Simulation summary

Task: estimate the PET-MAD-S 1.6 (machine-learned potential) result for Hf<sub>2</sub>ScN [P6<sub>3</sub>/mmc] (biaxially strained by +1.5% in the (10-10) plane).
Answer: strain energy 6.444 meV/atom and average in-plane normal stress (+ tensile, − compressive) 3.792 GPa

Q: What does PET-OMAD-S (machine-learned potential) give for Li7Mg5Ni4Ag2 [Cm] (+1% biaxial strain in the (001) plane, other dimensions held)?
A: The strain energy is 1.092 meV/atom and the average in-plane normal stress (+ tensile, − compressive) is 1.156 GPa.

Q: What does MACE-MPA-0 (machine-learned potential) give for Ag<sub>3</sub>AsO<sub>4</sub> [R3c] (-1% [11-20] uniaxial strain)?
A: The strain energy is 0.136 meV/atom and the axial stress under uniaxial loading (tensile positive) is -0.268 GPa.

Q: What does GGA-PBEsol give for delafossite AgInO<sub>2</sub> (sheared by +1.2% between the [11-20] and [0001] axes)?
A: The strain energy is 0.057 meV/atom and the shear stress component is 0.134 GPa.

Task: estimate the SevenNet-0 (machine-learned potential) result for a free-standing 2D crystal of ordered SnSe<sub>0.5</sub>Te<sub>0.5</sub> (in-plane strain: -1%, biaxial).
Answer: strain energy 1.381 meV/atom and average in-plane stress σ<sub>2D</sub> (+ tensile, − compressive) -0.454 N/m

Task: estimate the PET-MAD-S 1.6 (machine-learned potential) result for C4H7I2NS2 [Cc] (+0.8% uniaxial strain along [010]).
Answer: strain energy 0.026 meV/atom and axial stress under uniaxial loading (tensile positive) 0.060 GPa

Q: What does r2SCAN+D3(BJ) give for Cs<sub>2</sub>PoI<sub>6</sub> [Fm-3m] (biaxially strained by +3% in the (110) plane)?
A: The strain energy is 5.901 meV/atom and the average in-plane normal stress (+ tensile, − compressive) is 0.635 GPa.

Task: estimate the r2SCAN meta-GGA result for SrSi2-type BaSi<sub>2</sub> (biaxially strained by -1.2% in the (001) plane).
Answer: strain energy 2.478 meV/atom and average in-plane normal stress (+ tensile, − compressive) -1.263 GPa

Q: What does SevenNet-0+D3(BJ) (machine-learned potential) give for LaLu2TaO7 [Cmcm] (+1.5% biaxial strain in the (001) plane, other dimensions held)?
A: The strain energy is 6.629 meV/atom and the average in-plane normal stress (+ tensile, − compressive) is 5.160 GPa.

Q: What does PET-OMat-S (machine-learned potential) give for Co4Rh5Zn [P4/mmm] (+2% uniaxial strain along [100])?
A: The strain energy is 2.845 meV/atom and the axial stress under uniaxial loading (tensile positive) is 3.449 GPa.

Task: estimate the PET-OMat-S (machine-learned potential) result for ScHf2Fe9 [R-3m] (-3% uniaxial strain along [0001]).
Answer: strain energy 8.052 meV/atom and axial stress under uniaxial loading (tensile positive) -6.410 GPa

Task: estimate the rigid-ion Morse (force field) result for BaCa<sub>5</sub>O<sub>6</sub> [C2/m] (biaxially strained by +1.5% in the (001) plane).
Answer: strain energy 3.031 meV/atom and average in-plane normal stress (+ tensile, − compressive) 2.173 GPa

Q: What does r2SCAN meta-GGA give for Gd2S3-type Y<sub>2</sub>O<sub>3</sub> (-1% [010] uniaxial strain)?
A: The strain energy is 1.342 meV/atom and the axial stress under uniaxial loading (tensile positive) is -3.170 GPa.

Q: What does r2SCAN meta-GGA give for rock-salt KBr [Fm-3m] (+3% uniaxial strain along [111])?
A: The strain energy is 1.183 meV/atom and the axial stress under uniaxial loading (tensile positive) is 0.463 GPa.

Q: What does GGA-PBEsol give for In<sub>3</sub>Ga<sub>2</sub>As<sub>3</sub>Sb<sub>2</sub> [Imm2] (+1.5% [010] uniaxial strain)?
A: The strain energy is 1.403 meV/atom and the axial stress under uniaxial loading (tensile positive) is 1.079 GPa.

Task: estimate the MACE-MPA-0 (machine-learned potential) result for AuSi<sub>2</sub> [Pbca] (sheared by +3% between the [100] and [001] axes).
Answer: strain energy -9.200 meV/atom and shear stress component 0.408 GPa